Q: What does r2SCAN meta-GGA give for Rh migration by the vacancy mechanism in MoC in P-6m2 (on C's site, paired with a vacancy of C) (remark: this method missed its lab check; an upper bound)?
A: The activation energy of diffusion at a fixed vacancy concentration is 1.91 eV.

Q: What does optB86b-vdW on r²SCAN geometries give for potassium diffusion by exchange with a vacancy in nickel monosilicide in No. 62 (Si sublattice, paired with V_Si, lattice parameters b < a < c) (remark: the same calculation in r2SCAN missed its lab check; an upper bound)?
A: The activation energy of diffusion at a fixed vacancy concentration is 0.26 eV.

Task: estimate the PBEsol on r²SCAN geometries result for palladium diffusion by exchange with a vacancy in diniobium nitride in No. 162 (Nb-site substitutional–vacancy pair, vacancy also on the Nb site) (remark: the same calculation in r2SCAN missed its lab check).
Answer: activation energy of diffusion at a fixed vacancy concentration 2.83 eV

Q: What does optB86b-vdW on r²SCAN geometries give for niobium diffusion by exchange with a vacancy in titanium diboride in No. 191 (Ti-site substitutional–vacancy pair, vacancy also on the Ti site) (remark: the same calculation in r2SCAN missed its lab check; may not be converged with the cell's size)?
A: The activation energy of diffusion at a fixed vacancy concentration is 6.94 eV.

Q: What does optB86b-vdW on r²SCAN geometries give for magnesium diffusion by exchange with a vacancy in palladium silicide in No. 189 (Pd-site substitutional–vacancy pair, vacancy also on the Pd site) (remark: the same calculation in r2SCAN missed its lab check; the whole cell distorts, so it may depend on the cell's size)?
A: The activation energy of diffusion at a fixed vacancy concentration is 1.23 eV.

Q: What does PBEsol on r²SCAN geometries give for Cu migration by the vacancy mechanism in PtAl2 in Fm-3m (on Al's site, paired with a vacancy of Al) (remark: the same calculation in r2SCAN missed its lab check)?
A: The activation energy of diffusion at a fixed vacancy concentration is 0.89 eV.

Q: What does optB86b-vdW on r²SCAN geometries give for cadmium diffusion by exchange with a vacancy in ditantalum nitride in No. 162 (Ta-site substitutional–vacancy pair, vacancy also on the Ta site) (remark: the same calculation in r2SCAN missed its lab check)?
A: The activation energy of diffusion at a fixed vacancy concentration is 3.41 eV.

Q: What does PBEsol on r²SCAN geometries give for rhenium diffusion by exchange with a vacancy in divanadium nitride in No. 162 (replacing vanadium, with a vanadium-site vacancy as its partner) (remark: the same calculation in r2SCAN missed its lab check)?
A: The activation energy of diffusion at a fixed vacancy concentration is 3.04 eV.

Q: What does RPBE on r²SCAN geometries give for manganese diffusion by exchange with a vacancy in niobium monocarbide in No. 225 (C-site substitutional–vacancy pair, vacancy also on the C site) (remark: the same calculation in r2SCAN missed its lab check; the ideal crystal is unstable in this method)?
A: The activation energy of diffusion at a fixed vacancy concentration is 1.66 eV.

Q: What does PBEsol on r²SCAN geometries give for platinum diffusion by exchange with a vacancy in molybdenum mononitride in No. 62 (Mo-site substitution plus Mo vacancy, b < c < a cell convention) (remark: the same calculation in r2SCAN missed its lab check; the perfect host can distort, which makes this less sure; a structure wasn't relaxed in its final electronic state)?
A: The activation energy of diffusion at a fixed vacancy concentration is 2.43 eV.

Q: What does r2SCAN meta-GGA give for antimony diffusion by exchange with a vacancy in Ti<sub>2</sub>AlC in No. 194 (Al-site substitutional–vacancy pair, vacancy also on the Al site) (remark: this method missed its lab check)?
A: The activation energy of diffusion at a fixed vacancy concentration is 0.65 eV.

Task: estimate the r2SCAN meta-GGA result for bismuth diffusion by exchange with a vacancy in rhodium aluminide in No. 221 (Al-site substitutional–vacancy pair, vacancy also on the Al site) (remark: this method missed its lab check; an upper bound).
Answer: activation energy of diffusion at a fixed vacancy concentration 1.43 eV